Calculated properties

## the gas-phase protolysis Ir(EtCp)(chd) + HI → Ir(chd)I + EtCpH, EtCpH: 1-ethylcyclopentadiene, chd: 1,3-cyclohexadiene
PW6B95-D3(BJ)//ωB97X-D3(BJ) results
remark: the same calculation in ωB97M-V missed its lab check on activation energies; the saddle lies below the separated products
activation enthalpy at 298 K (from separated reactants, singlet path): 71.7 kJ/mol

## the gas-phase addition MoOF4 + H2 → MoH(OH)F4
ωB97M-V//ωB97X-D3(BJ) results
remark: not checked against measurements
activation enthalpy at 298 K (from separated reactants, singlet path): 227.6 kJ/mol